DFT results

[r2SCAN] Ni9Sr (P-6, no. 174): computed bandgap energy = 0.00 eV
[r2SCAN] Ge2HoRh (Immm, no. 71) (remark: 4f levels left out): computed bandgap energy = 0.00 eV